slab model of the monoclinic HfO2 (110) surface (P21/c, free-standing, 8 cation layers), +3% in-plane biaxial strain, unpassivated; r2SCAN+rVV10 (remark: not checked against measurements); ⟨q_Bader⟩ of cations in cation layer 1 (surface layer = 1, average of both faces) 2.58 e; ⟨q_Bader⟩ of cations in cation layer 2 (surface layer = 1, average of both faces) 2.64 e; ⟨q_Bader⟩ of cations in cation layer 3 (surface layer = 1, average of both faces) 2.65 e; ⟨q_Bader⟩ of cations in cation layer 4 (surface layer = 1, average of both faces) 2.66 e
a free-standing (011) film of 8 cation layers cut from non-polar orthorhombic (Pbcn) Hf0.5Zr0.5O2, indexed on a 4.9 × 5.7 × 5.2 Å cell, Hf and Zr in alternate planes, bare; r2SCAN+rVV10 (remark: not checked against measurements); average cation Bader charge in cation layer 1 (counted from the surface with the higher vacuum level) 2.57 e; average cation Bader charge in cation layer 2 (counted from the surface with the higher vacuum level) 2.65 e; average cation Bader charge in cation layer 3 (counted from the surface with the higher vacuum level) 2.68 e; average cation Bader charge in cation layer 4 (counted from the surface with the higher vacuum level) 2.68 e; average cation Bader charge in cation layer 5 (counted from the surface with the higher vacuum level) 2.68 e; average cation Bader charge in cation layer 6 (counted from the surface with the higher vacuum level) 2.68 e
freestanding (011)-oriented ZrO2 thin film 8 cation layers thick, cut from the ferroelectric orthorhombic Pca2_1 phase, polar axis [001], NH3-covered surfaces (1 NH3/38 Å² each); r2SCAN+rVV10 (remark: not checked against measurements; it may have no barrier to the lower form; only metastable); average cation Bader charge in cation layer 1 (counted from the positive polar surface) 2.61 e; average cation Bader charge in cation layer 2 (counted from the positive polar surface) 2.68 e; average cation Bader charge in cation layer 3 (counted from the positive polar surface) 2.67 e; average cation Bader charge in cation layer 4 (counted from the positive polar surface) 2.68 e; average cation Bader charge in cation layer 5 (counted from the positive polar surface) 2.68 e; average cation Bader charge in cation layer 6 (counted from the positive polar surface) 2.68 e
freestanding 10-cation-layer (010) slab cleaved from bulk C2/m β-Ga2O3, hkl in the 12.2 × 3.0 × 5.8 Å cell setting, 3 HCl/69 Å² adsorbed on each face; r2SCAN+rVV10 (remark: not checked against measurements; sensitive to the arrangement of H); average cation Bader charge in cation layer 1 (counted from the surface with the higher vacuum level) 1.88 e; average cation Bader charge in cation layer 2 (counted from the surface with the higher vacuum level) 1.94 e; average cation Bader charge in cation layer 3 (counted from the surface with the higher vacuum level) 1.96 e; average cation Bader charge in cation layer 4 (counted from the surface with the higher vacuum level) 1.96 e; average cation Bader charge in cation layer 5 (counted from the surface with the higher vacuum level) 1.95 e; average cation Bader charge in cation layer 6 (counted from the surface with the higher vacuum level) 1.96 e
unsupported monoclinic θ-Al2O3(100) film (C2/m, 6 cation layers), Miller indices referred to a 11.8 × 2.9 × 5.6 Å cell, clean surface; r2SCAN+rVV10 (remark: not checked against measurements); ⟨q_Bader⟩ of cations in cation layer 1 (surface layer = 1, average of both faces) 2.50 e; ⟨q_Bader⟩ of cations in cation layer 2 (surface layer = 1, average of both faces) 2.51 e; ⟨q_Bader⟩ of cations in cation layer 3 (surface layer = 1, average of both faces) 2.50 e
free-standing (101)-oriented anatase TiO2 film (I41/amd, 4 cation layers thick), 2×1 supercell, 1 H2O adsorbed on each surface per 39 Å² cell; r2SCAN+rVV10 (remark: not checked against measurements); ⟨q_Bader⟩ of cations in cation layer 1 (surface layer = 1, average of both faces) 2.32 e; ⟨q_Bader⟩ of cations in cation layer 2 (surface layer = 1, average of both faces) 2.36 e
isolated ZnO(0001) slab of 6 cation planes built from the P6_3mc wurtzite phase, 2×2 cell (36 Å²), adsorbed ion pairs at 2 per cell, Cl⁻ on the positive face, H⁺ on the negative face; r2SCAN+rVV10 (remark: not checked against measurements); average cation Bader charge in cation layer 1 (counted from the positive polar surface) 1.26 e; average cation Bader charge in cation layer 2 (counted from the positive polar surface) 1.27 e; average cation Bader charge in cation layer 3 (counted from the positive polar surface) 1.27 e; average cation Bader charge in cation layer 4 (counted from the positive polar surface) 1.27 e; average cation Bader charge in cation layer 5 (counted from the positive polar surface) 1.27 e; average cation Bader charge in cation layer 6 (counted from the positive polar surface) 1.27 e
a free-standing (110) film of 8 cation layers cut from cubic (fluorite, Fm-3m) CeO2, with 6 H2O taken up on each face per 42 Å² cell; r2SCAN+rVV10 (remark: not checked against measurements); ⟨q_Bader⟩ of cations in cation layer 1 (surface layer = 1, average of both faces) 2.43 e; ⟨q_Bader⟩ of cations in cation layer 2 (surface layer = 1, average of both faces) 2.39 e; ⟨q_Bader⟩ of cations in cation layer 3 (surface layer = 1, average of both faces) 2.39 e; ⟨q_Bader⟩ of cations in cation layer 4 (surface layer = 1, average of both faces) 2.38 e
free-standing (0001) film of 9 cation layers cut from layered hexagonal (P63/mmc) AlN, Miller indices referred to a 3.3 × 3.3 × 4.1 Å cell, clean surface; r2SCAN+rVV10 (remark: not checked against measurements); ⟨q_Bader⟩ of cations in cation layer 1 (surface layer = 1, average of both faces) 2.41 e; ⟨q_Bader⟩ of cations in cation layer 2 (surface layer = 1, average of both faces) 2.45 e; ⟨q_Bader⟩ of cations in cation layer 3 (surface layer = 1, average of both faces) 2.45 e; ⟨q_Bader⟩ of cations in cation layer 4 (surface layer = 1, average of both faces) 2.45 e; ⟨q_Bader⟩ of cations in cation layer 5 (surface layer = 1, average of both faces) 2.45 e
freestanding rutile-type GeO2 (P42/mnm) nanosheet with (001) faces and a thickness of 7 cation layers, zero adsorbate coverage; r2SCAN+rVV10 (remark: not checked against measurements); ⟨q_Bader⟩ of cations in cation layer 1 (surface layer = 1, average of both faces) 2.38 e; ⟨q_Bader⟩ of cations in cation layer 2 (surface layer = 1, average of both faces) 2.53 e; ⟨q_Bader⟩ of cations in cation layer 3 (surface layer = 1, average of both faces) 2.58 e; ⟨q_Bader⟩ of cations in cation layer 4 (surface layer = 1, average of both faces) 2.58 e
free-standing rs-MgO(110) (bulk space group Fm-3m, thickness of 10 cation layers), 2 by 2 cell, top and bottom faces each with 2 × (O removed, NH put in its place) per 50 Å² cell; r2SCAN+rVV10 (remark: not checked against measurements; sensitive to the arrangement of H); average cation Bader charge in cation layer 1 (counted from the surface with the higher vacuum level) 1.63 e; average cation Bader charge in cation layer 2 (counted from the surface with the higher vacuum level) 1.66 e; average cation Bader charge in cation layer 3 (counted from the surface with the higher vacuum level) 1.67 e; average cation Bader charge in cation layer 4 (counted from the surface with the higher vacuum level) 1.67 e; average cation Bader charge in cation layer 5 (counted from the surface with the higher vacuum level) 1.67 e; average cation Bader charge in cation layer 6 (counted from the surface with the higher vacuum level) 1.67 e
a free-standing (100) film of 6 cation layers cut from body-centred tetragonal (P42/mnm) GaN, indexed on a 5.5 × 5.5 × 3.2 Å cell, 2×1 cell, with 2 H2O taken up on each face per 35 Å² cell; r2SCAN+rVV10 (remark: not checked against measurements); ⟨q_Bader⟩ of cations in cation layer 1 (surface layer = 1, average of both faces) 1.69 e; ⟨q_Bader⟩ of cations in cation layer 2 (surface layer = 1, average of both faces) 1.63 e; ⟨q_Bader⟩ of cations in cation layer 3 (surface layer = 1, average of both faces) 1.63 e